DFT results

| compound | symmetry | system | method | remark | result |
|---|---|---|---|---|---|
| (010)-oriented FeCo6Ga3 surface | P21/m | 4.0 Å film | DFT-HSE06 | - | density of states within about 0.2 eV of the Fermi level 0.214 states/eV per atom; spin polarisation near the Fermi level 32.60 %; largest spin moment on one atom 3.360 μB |
| Ir4PbGe3 | Pm | - | DFT-r2SCAN | doubtful: the cell and its end members may not have kept one structure | energy of mixing from IrGe and IrPb in the Pnma structure 59.55 meV/atom |
| Sc4Sn3 | I-43d | neutral interstitial scandium (Sc_i), 28-atom cell | DFT (LDA) | - | density of states within about 0.4 eV of the Fermi level 0.797 states/eV per atom |
| ZnAl | P4/mmm | - | DFT-r2SCAN | - | density of states within about 0.2 eV of the Fermi level 0.293 states/eV per atom; mean Fermi velocity 16.39 10⁵ m/s |